Computed values

Calculations on a Si atom (bonded to 3 O at 1.60 to 1.77 Å and 1 Si at 2.35 Å; 2.5 Å from the defect's centre; 0.6 Å into the amorphous SiO2 from the interface) at a Si dangling bond (backed by three O) (charge +1; 1.5 Å into the amorphous SiO2 from the interface) in a stack of atomistic model 2 of SiO₂ on the (001) surface of silicon with PBEsol ΔSCF on HSE06 geometries (remark: atoms' shifts narrowly missed their lab check; one small model of the interface; the frozen core made Si's shifts 12% too large in test molecules) yield a core-level Si 2p binding-energy shift (relative to the same atom without the defect) of 1.14 eV, an initial-state part of the Si 2p shift (relative to the same atom without the defect) of 1.34 eV and a final-state (screening) part of the Si 2p shift (relative to the same atom without the defect) of -0.20 eV.